formula & symmetry & case & functional & remark & calculated band gap E$_g$ [eV] & measured \\
\hline
S$_3$SeSnTi & Cm, No. 8 & two-dimensional structure, 2-layer & DFT (LDA) & - & 0.0 & - \\
BiIn$_2$SSe$_3$ & C2/m, No. 12 & - & DFT-r2SCAN & - & 0.0 & - \\
NdCo2P2 & I4/mmm & (101) surface, 7.1 Å film & PBEsol+DMFT & 4f levels left out & 0.0 & - \\
ScTe$_2$Y$_2$ & P4/mbm, No. 127 & (100) surface plane, slab thickness = 12.0 Å & DFT-HSE06 & - & 0.0 & - \\
La$_3$Mg$_3$PdPt$_2$ & P$\bar{6}$2m, No. 189 & - & HSEsol & - & 0.0 & - \\
CoMoNi$_2$Si$_5$ & I$\bar{4}$m2, No. 119 & (100) surface plane, slab thickness = 7.5 Å & HISS & - & 0.0 & - \\
CoGe$_2$Zr$_3$ & Pnma, No. 62 & (100) surface plane, slab thickness = 16.0 Å & DFT-HSE06 & - & 0.0 & - \\
Ge$_2$PtSe$_2$Te$_2$ & C2/m, No. 12 & two-dimensional structure, 1-layer slab & r2SCAN+rVV10 & - & 1.0 & - \\
CdMg$_2$Te$_3$ & Cc, No. 9 & (010) surface plane, slab thickness = 20.5 Å & HISS & - & 3.1 & - \\
ClH$_2$La & R$\bar{3}$m, No. 166 & two-dimensional structure, 1-layer slab & HISS & - & 3.6 & - \\
Ag$_7$Al$_8$Ni & Pm$\bar{3}$m, No. 221 & - & DFT-HSE06 & - & 0.0 & - \\
CNTaTi & R3m, No. 160 & (11$\bar{2}$0) surface plane, slab thickness = 6.1 Å & optB88-vdW & - & 0.0 & - \\
Hf$_2$NNiZn & P4/nmm, No. 129 & (100) surface plane, slab thickness = 8.5 Å & DFT-HSE06 & - & 0.0 & - \\
Al$_2$CuRu & Fm$\bar{3}$m, No. 225 & (110) surface plane, slab thickness = 10.5 Å & rev-vdW-DF2 & - & 0.0 & - \\
AlLa$_6$Sb$_2$ & P$\bar{6}$2m, No. 189 & - & DFT-HSE06 & - & 0.0 & - \\
LiGaO2 & I-42d & - & DFT-HSE06 & - & 5.1 & LiGaO2 (orthorhombic, Pna21): band gap = 5.6 eV \\